DFT results

- NaAg₅Cl₁₂ (P1̄, no. 2): r2SCAN+rVV10 net magnetic moment μ 0.00 μB/atom
- Ba2HfS4 (P21/m): r2SCAN+rVV10 avg. Bader vol. (Ba) 27.5 Å^3, avg. Bader vol. (Hf) 14.3 Å^3, avg. Bader vol. (S) 34.7 Å^3
- Ba₂Pd₅P (I4mm, no. 107): DFT (r2SCAN) interband ε_2 at 3 eV 9.5, interband ε_2 at 5 eV 5.9
- C10H14ClNO3 (P21): r2SCAN+rVV10 energy above hull (E_hull) 168 meV atom⁻¹, cohesive energy (E_coh) 4.64 eV per atom, ρ 1.43 g/cm3
- Tl₂MgRh₃F₁₂ (R3̄m, no. 166): DFT (r2SCAN) Rh-site V_zz 4.68 ×10²¹ V/m², rhodium electric field gradient (EFG) asymmetry parameter 0.01
- Rb₃GdBr₂Cl₄ (C2, no. 5): r2SCAN+rVV10 energy above hull (E_hull) 83 meV atom⁻¹, cohesive energy (E_coh) 3.79 eV per atom, ρ 3.00 g/cm3
- Ca₆Au₅Ge (Cmmm, no. 65): DFT (r2SCAN) N(E_F) including spin-orbit coupling 0.44 per eV per atom
- CuGaF₆ (C2/m, no. 12): r2SCAN+rVV10 m_e*[100] 6.0 m₀
- Co₃NiGa₄ (P4/mmm, no. 123): DFT (r2SCAN) mean atomic volume 11.8 Å3/atom
- C22H10Cl4N2 (P-1): r2SCAN+rVV10 n(C 2p) per atom summed over filled states 2.7, occupied C 2p band centre relative to the VBM -5.49 eV, n(H 1s) per atom summed over filled states 0.7, occupied H 1s band centre relative to the VBM -6.17 eV, n(N 2p) per atom summed over filled states 3.4, occupied N 2p band centre relative to the VBM -4.24 eV
- BaBi(SeO₃)₂Cl (Cmc2₁, no. 36): DFT (r2SCAN) calculated band-gap energy 4.21 eV
- Co2GaAl (P4/mmm): DFT (r2SCAN) incompressibility 184 GPa
- GaHf4Se8 (R-3m): r2SCAN+rVV10 interband ε_2 at 0.5 eV 3.3, interband ε_2 at 0.75 eV 1.2, interband ε_2 at 1 eV 1.0, interband ε_2 at 1.25 eV 1.1, interband ε_2 at 1.5 eV 1.5, interband ε_2 at 2 eV 4.2
- FeNi₂ZnN (P4/mmm, no. 123): DFT (r2SCAN) n(N 2p) per atom summed over filled states 4.4, centroid of the occupied N 2p PDOS (E_F = 0) -6.84 eV
- CCl₂F₂ (Fdd2, no. 43): hybrid DFT (HSE06) calculated smallest valence-to-conduction band separation at the same k-point 7.27 eV, calculated band gap with SOC 7.27 eV
- Ru₂MoGe (P4/mmm, no. 123): DFT (r2SCAN) mean atomic volume 14.0 Å3/atom
- Y8GeTe4S3 (R-3m): r2SCAN+rVV10 small-sphere absorption in water over the 400–700 nm range 21 μm²/μm³, small-sphere absorption in water over the 700–1350 nm range 12 μm²/μm³
- YCu₂As₂O₄Se₂ (C2/m, no. 12): DFT (r2SCAN) n(As 4p) per atom summed over filled states 1.8, centroid of the occupied As 4p PDOS (E_F = 0) -4.78 eV, n(O 2p) per atom summed over filled states 4.9, centroid of the occupied O 2p PDOS (E_F = 0) -4.08 eV, n(Se 4p) per atom summed over filled states 4.7, centroid of the occupied Se 4p PDOS (E_F = 0) -3.29 eV
- CaBePH (P3m1, no. 156): DFT (r2SCAN) formation energy per atom -0.89 eV per atom
- Cs₂InTiI₆ (C2/m, no. 12): r2SCAN+U+rVV10 n(Cs 5p) per atom summed over filled states 6.0, occupied Cs 5p band centre relative to the VBM -8.23 eV, n(In 5s) per atom summed over filled states 1.9, occupied In 5s band centre relative to the VBM -2.84 eV, n(In 5p) per atom summed over filled states 1.1, n(Ti 3d) per atom summed over filled states 2.5
- YInTe₂ (P3m1, no. 156): r2SCAN+rVV10 effective mass of electrons in the (001) plane 0.95 m₀, electron effective mass m_e* along the c direction 1.8 m₀
- Dy₇Co₄InGe₁₂ (P4/m, no. 83): DFT (r2SCAN) n(In 5p) per atom summed over filled states 2.1, centroid of the occupied In 5p PDOS (E_F = 0) -2.99 eV, n(Ge 4s) per atom summed over filled states 1.4, centroid of the occupied Ge 4s PDOS (E_F = 0) -8.83 eV, n(Ge 4p) per atom summed over filled states 2.8, centroid of the occupied Ge 4p PDOS (E_F = 0) -3.19 eV
- Rb₂Ba₃I₈ (C2/m, no. 12): r2SCAN+rVV10 Rb-site V_zz -1.06 ×10²¹ V/m², rubidium electric field gradient (EFG) asymmetry parameter 0.57, Rb quadrupolar coupling magnitude 3.41 MHz, highest nuclear quadrupole resonance frequency of rubidium 1.79 MHz
- V₅MnRu₄ (P4/mmm, no. 123): DFT (r2SCAN) interband ε_2 at 0.5 eV 90, interband ε_2 at 0.75 eV 40, interband ε_2 at 1 eV 33, interband ε_2 at 1.25 eV 31, interband ε_2 at 1.5 eV 30, interband ε_2 at 2 eV 31